{"compound": "sellaite (MgF2)", "system": "Au_i", "method": "HSE06", "remark": "a lower state may be missing; spin-orbit coupling matters here, and is left out; less sure for a partly filled d or f shell; the host's gap may be too narrow; this method missed its lab check", "ε(1+/1-) − Ev [eV]": 5.96, "Ec − ε(1+/1-) [eV]": 3.51}
{"compound": "cubic Sc2O3", "system": "Co_Sc, lattice site of multiplicity 8 and Wyckoff letter a, bonded to 6 O, bond lengths averaging 2.12 Å", "method": "HSE06", "remark": "less sure for a partly filled d or f shell; a charge may not be stable; the host's gap may be too narrow; this method missed its lab check", "ε(1-/2-) − Ev [eV]": 5.52, "Ec − ε(1-/2-) [eV]": 0.20}
{"compound": "monoclinic HfO2", "space_group": "P21/c, No. 14", "system": "nearest-neighbor H_i–Si_Hf pair, spin state with total moment 0 μB for defect charge +1 and 1 μB for defect charge 0", "method": "HISS", "remark": "one charge is never the lowest (negative U); this method missed its lab check", "ε(1+/0) − Ev [eV]": 5.23, "donor ionization energy (1+/0) [eV]": 1.35}
{"compound": "A-type La2O3", "system": "nearest-neighbor V_O–Zr_La pair, ground-state configuration in each charge state", "method": "HSE06", "remark": "not checked against measurements", "ε(3+/2+) − Ev [eV]": 3.99}
{"compound": "stibnite Sb2S3", "system": "Ag_Sb, Wyckoff position 4c, coordinated by 6 S at an average distance of 2.84 Å", "method": "DD-RSH-CAM", "remark": "a lower state may be missing; less sure for a partly filled d or f shell; a charge may not be stable", "ε(2-/4-) − Ev [eV]": 1.66, "Ec − ε(2-/4-) [eV]": 0.15}
{"compound": "GaAl3P4", "space_group": "P-43m, No. 215", "system": "Pt_i, atomically ordered alloy", "method": "HSE06", "remark": "a lower state may be missing; spin-orbit coupling matters here, and is left out; less sure for a partly filled d or f shell; a charge may not be stable; this method missed its lab check", "ε(2+/1+) − Ev [eV]": 0.07, "Ec − ε(2+/1+) [eV]": 2.23}
{"compound": "diamond cubic Si", "space_group": "Fd-3m", "system": "Zn on Si's site next to interstitial F, net spin 2 μB at charge +1 and 1 μB at charge 0", "method": "HSE06", "remark": "the spin is unsure", "ε(1+/0) − Ev [eV]": 0.05, "donor ionization energy (1+/0) [eV]": 1.09}
{"compound": "rhombohedral LaAlO3", "system": "nearest-neighbor H_i–Mg_Al pair, ground-state configuration in each charge state", "method": "HSE06", "remark": "not checked against measurements", "ε(1+/0) − Ev [eV]": 0.21}
{"compound": "theta-Al2O3", "system": "V_O, on O bonded to 3 Al at 1.79 Å on average, magnetization 1 μB per cell at charge +1 and 0 μB per cell at charge 0, not the lowest-energy form at charge +1", "method": "HISS", "remark": "one charge is never the lowest (negative U); this method missed its lab check", "ε(1+/0) − Ev [eV]": 3.48, "donor ionization energy (1+/0) [eV]": 4.36}
{"compound": "InGaZnO4", "space_group": "P2/m, No. 10", "system": "nearest-neighbor Li_Zn–Li_Zn pair, ordered cation arrangement, net magnetization 0 μB (q = 0), 1 μB (q = -1), local-minimum rather than ground-state structure for q = -1", "method": "HSE06", "acceptor ionization energy (0/1-) [eV]": 0.90, "Ec − ε(0/1-) [eV]": 2.12}
{"compound": "Ta3N5", "space_group": "Cmcm, No. 63", "system": "Fe_i", "method": "HSE06", "remark": "a lower state may be missing; less sure for a partly filled d or f shell; a charge may not be stable; this method missed its lab check", "ε(4+/3+) − Ev [eV]": 0.24, "Ec − ε(4+/3+) [eV]": 2.03}
{"compound": "single-atom Ni adsorbate on free-standing puckered GeSe monolayer", "method": "HSE06", "remark": "the defect holds the carrier little better than the perfect sheet does; an unsure charge correction; a charge is only barely stable; such values missed their lab check", "ε(1-/2-) − Ev [eV]": 1.89, "Ec − ε(1-/2-) [eV]": 0.02, "vacuum-aligned ε(-1/-2) [eV]": -3.23}
{"compound": "Al4Sb3As", "space_group": "P-43m", "system": "W on Al's site, an ordered alloy", "method": "DD-RSH-CAM", "remark": "spin-orbit coupling matters here, and is left out; less sure for a partly filled d or f shell; a charge may not be stable", "acceptor ionization energy (0/1-) [eV]": 1.45, "Ec − ε(0/1-) [eV]": 0.02}
{"compound": "ScAl7N8", "space_group": "Cm, No. 8", "system": "Si_i, atomically ordered alloy", "method": "r²SCAN with HSE06 band edges", "remark": "a lower state may be missing; an unsure finite-size correction; the host's gap may be too narrow", "ε(2+/0) − Ev [eV]": 3.67, "Ec − ε(2+/0) [eV]": 1.68}
{"compound": "HfZrO4", "space_group": "Pc, No. 7", "system": "nearest-neighbor W_Hf–La_Zr pair, atomically ordered alloy, global-minimum geometry for each charge state q", "method": "DD-r²SCAN", "remark": "not checked against measurements", "acceptor ionization energy (0/1-) [eV]": 4.04, "pressure dependence of the (0/-1) level above EV, d(ET − EV)/dP [meV/GPa]": 15, "pressure derivative of the (0/-1) level depth below the conduction-band minimum [meV/GPa]": -1}
{"compound": "B-Nb2O5", "space_group": "C2/c", "system": "Ir on Nb's site", "method": "HSE06", "remark": "spin-orbit coupling matters here, and is left out; less sure for a partly filled d or f shell; a charge may not be stable; the host's gap is unsure", "ε(3+/2+) − Ev [eV]": 0.81, "Ec − ε(3+/2+) [eV]": 3.27, "ε(2+/1+) − Ev [eV]": 0.88, "Ec − ε(2+/1+) [eV]": 3.20, "acceptor ionization energy (0/1-) [eV]": 2.26, "Ec − ε(0/1-) [eV]": 1.82}